HfB₂ (P6/mmm, No. 191), Fe in solid solution, chemical potentials bounded by the elemental phases or spontaneous vacancy formation, competing compounds not considered by RPBE on r²SCAN geometries (remark: the same calculation in r2SCAN missed its lab check; may not be converged with the cell's size; this route is in doubt) => equilibrium activation energy for diffusion by the Hf vacancy mechanism, relative to its most stable site (Hf-rich limit) 10.36 eV, Q (V_Hf mechanism, equilibrium, B-rich, from the most stable site) 6.23 eV